First-principles data

Crystal, Space group, Case, Theory, Remark, γ_surf [J/m²], observed
stishovite (SiO₂), -, "(100) surface, 6.3 Å film", PBE, doubtful: it includes the strain energy of another functional's geometry, 1.09, "SiO2 (phase not stated): mean surface energy = 0.2577 J/m² (powder, filler surface in air, sum of dispersion and polar components, gravimetric wetting measurement)"
(010) GaAlSb₂ surface, "Cm, #8", 8.3 Å film, PBEsol, -, 0.57, -
(100) CoNiSi₄ surface, "C2/m, #12", 18.7 Å film, PET-OMAD-S (machine-learned potential), -, 1.49, -
CaIn2P2, P63/mmc, "(11-20) surface, 6.0 Å film", r2SCAN+D4, doubtful: it includes the strain energy of another functional's geometry, 1.05, -
(001) PdSeS surface, "P2₁/c, #14", 5.6 Å film, r²SCAN, doubtful: it includes the strain energy of another functional's geometry, 0.68, -
(0001) Fe₃Sn surface, "P6₃/mmc, #194", 8.5 Å film, PET-OMat-S (machine-learned potential), -, 1.45, -
(110) PdF₄ surface, "I4₁md, #109", 9.3 Å film, PBEsol, -, 0.90, -
(100) PdNiSi₂ surface, "Pmn2₁, #31", 8.5 Å film, PBE, doubtful: it includes the strain energy of another functional's geometry, 1.57, -